Formula; Space group; System; Theory; Remark; Result
hexagonal SrCaNi4Sn2; P-6m2, no. 187; substitutional zinc impurity at the tin site (Zn(Sn)), dopant: Zn, 25%; TM; -; density of electronic states g(E) within roughly 0.4 eV on either side of the Fermi level 0.662 states/eV per atom
rhombohedral AgSn2TeSe3; R-3m, no. 166; -; r2SCAN; -; density of electronic states g(E) within roughly 0.4 eV on either side of the Fermi level 0.408 states/eV per atom
tetragonal Sr2Pt3AgSn4; P-4m2, no. 115; -; HSE06; -; density of electronic states g(E) within roughly 0.4 eV on either side of the Fermi level 0.367 states/eV per atom
Ti5V7; P-3m1; Ta substituting for Ti (next to 6 V), 1 in 15; r2SCAN; -; density of electronic states g(E) within roughly 0.4 eV on either side of the Fermi level 1.843 states/eV per atom
trigonal TiAl; P3m1, no. 156; neutral aluminum-on-titanium antisite defect (Al(Ti)) (site 5 of 5), calculated in a cell of 40 atoms; HSE06; -; density of electronic states g(E) within roughly 0.4 eV on either side of the Fermi level 0.617 states/eV per atom
tetragonal V5B2C; I4/mcm, no. 140; -; LAK; -; density of electronic states g(E) within roughly 0.4 eV on either side of the Fermi level 0.427 states/eV per atom
rhombohedral Ag12In6Sn; R-3, no. 148; neutral indium vacancy defect (Vac(In)), calculated in a cell of 38 atoms; PBEsol; -; density of electronic states g(E) within roughly 0.4 eV on either side of the Fermi level 0.341 states/eV per atom
monoclinic Zr3Ti4NiSi8; Pm, no. 6; neutral silicon vacancy defect (Vac(Si)) (site 1 of 8), calculated in a cell of 32 atoms; LDA; -; density of electronic states g(E) within roughly 0.4 eV on either side of the Fermi level 0.634 states/eV per atom
RhIn5; I4/mcm; Pb substituting for In (10-fold site), 1 in 20; PBEsol; doubtful; density of electronic states g(E) within roughly 0.4 eV on either side of the Fermi level 0.386 states/eV per atom
PtInF6; P-1; neutral Li interstitial, 32-atom cell; HSE06; -; density of electronic states g(E) within roughly 0.4 eV on either side of the Fermi level 0.298 states/eV per atom
orthorhombic Ba2CuO3; Immm, no. 71; -; vdW-DF3-opt1; -; density of electronic states g(E) within roughly 0.4 eV on either side of the Fermi level 0.123 states/eV per atom
trigonal Ti2Mo2S7Te; P3m1, no. 156; -; r²SCAN+D3(BJ); -; "density of electronic states g(E) within roughly 0.4 eV on either side of the Fermi level 0.302 states/eV per atom; spin polarisation in the vicinity of the Fermi level 24.68 %; highest spin moment of any atom 0.520 Bohr magnetons"
Hf3NbAl2C2; P3m1; -; WC; -; density of electronic states g(E) within roughly 0.4 eV on either side of the Fermi level 0.343 states/eV per atom
tetragonal Ni5PbAs; P4/mmm, no. 123; -; vdW-DF; -; density of electronic states g(E) within roughly 0.4 eV on either side of the Fermi level 0.564 states/eV per atom
rhombohedral In4NAs2Sb; R3m, no. 160; neutral interstitial hydrogen atom (H(i)), calculated in a cell of 32 atoms; PBEsol; -; density of electronic states g(E) within roughly 0.4 eV on either side of the Fermi level 0.142 states/eV per atom
γ-CuTi-type TiAg; -; substitutional indium impurity at the titanium site (In(Ti)), sublattice concentration 1/16; r2SCAN; -; density of electronic states g(E) within roughly 0.4 eV on either side of the Fermi level 0.522 states/eV per atom
orthorhombic TiAl2; Pmmn, no. 59; neutral titanium vacancy defect (Vac(Ti)), calculated in a cell of 24 atoms; r2SCAN; -; density of electronic states g(E) within roughly 0.4 eV on either side of the Fermi level 0.660 states/eV per atom
orthorhombic Au3Cu13; Amm2, no. 38; -; BEEF-vdW; -; density of electronic states g(E) within roughly 0.4 eV on either side of the Fermi level 0.286 states/eV per atom
D022 VAl3; -; substitutional beryllium impurity at the aluminum site (Be(Al)) (site 2 of 2), sublattice concentration 1/27; r2SCAN; -; density of electronic states g(E) within roughly 0.4 eV on either side of the Fermi level 0.293 states/eV per atom
5H-CaAlSi; -; substitutional zirconium impurity at the calcium site (Zr(Ca)) (site 3 of 3), sublattice concentration 1/15; HSE06; -; density of electronic states g(E) within roughly 0.4 eV on either side of the Fermi level 0.263 states/eV per atom
tetragonal BaAu2GaGe; I-4m2, no. 119; substitutional indium impurity at the gallium site (In(Ga)), dopant: In, 11.1%; PBEsol; -; density of electronic states g(E) within roughly 0.4 eV on either side of the Fermi level 0.475 states/eV per atom
monoclinic Mo5WIr4Ni2; Cm, no. 8; -; PBEsol; -; "density of electronic states g(E) within roughly 0.4 eV on either side of the Fermi level 0.813 states/eV per atom; enthalpy of mixing ΔH_mix from the P-6m2 end members Mo3Ir2Ni and W3Ir2Ni 0.116 meV atom⁻¹"
tetragonal Zr2NbAu; P4/mmm, no. 123; neutral gold-on-niobium antisite defect (Au(Nb)), calculated in a cell of 32 atoms; HSE06; -; density of electronic states g(E) within roughly 0.4 eV on either side of the Fermi level 0.825 states/eV per atom
FeNi3B2; C2; Zn substituting for Ni (next to 4 B, 4 Fe and 7 Ni), 8.33% Zn; HSE12; -; "density of electronic states g(E) within roughly 0.4 eV on either side of the Fermi level 0.227 states/eV per atom; spin polarisation in the vicinity of the Fermi level -15.76 %; total spin magnetic moment of the cell 11.77 Bohr magnetons; highest spin moment of any atom 3.101 Bohr magnetons"
FePd2O6; -; neutral palladium-on-iron antisite defect (Pd(Fe)) in a sheet, calculated in a cell of 36 atoms; TM; -; "density of electronic states g(E) within roughly 0.4 eV on either side of the Fermi level 0.186 states/eV per atom; spin polarisation in the vicinity of the Fermi level -92.17 %; total spin magnetic moment of the cell 6 Bohr magnetons; highest spin moment of any atom 1.808 Bohr magnetons"
tetragonal YRuGa5; P4/mmm, no. 123; -; r²SCAN-L; -; density of electronic states g(E) within roughly 0.4 eV on either side of the Fermi level 0.340 states/eV per atom
cubic Hf4BN3; Pm-3m, no. 221; neutral boron vacancy defect (Vac(B)), calculated in a cell of 32 atoms; HSE06; -; density of electronic states g(E) within roughly 0.4 eV on either side of the Fermi level 0.241 states/eV per atom
orthorhombic V2RhPt; Cmmm, no. 65; neutral vanadium-on-rhodium antisite defect, calculated in a cell of 32 atoms; HSE06; -; density of electronic states g(E) within roughly 0.4 eV on either side of the Fermi level 0.636 states/eV per atom
hexagonal Ni2Ge; P6_3/mmc, no. 194; -; mBEEF; -; density of electronic states g(E) within roughly 0.4 eV on either side of the Fermi level 0.559 states/eV per atom
orthorhombic Ba2CuGa7; Cmm2, no. 35; substitutional indium impurity at the gallium site (In(Ga)) (site 2 of 5), sublattice concentration 1/21; r2SCAN; doubtful; density of electronic states g(E) within roughly 0.4 eV on either side of the Fermi level 0.331 states/eV per atom
BaMnRhP2; I-4m2; neutral Ba vacancy, 25-atom cell; PBEsol; -; density of electronic states g(E) within roughly 0.4 eV on either side of the Fermi level 0.656 states/eV per atom
tetragonal HfZr2Cu; P4/mmm, no. 123; neutral zirconium-on-copper antisite defect (Zr(Cu)), calculated in a cell of 32 atoms; r2SCAN; -; density of electronic states g(E) within roughly 0.4 eV on either side of the Fermi level 1.002 states/eV per atom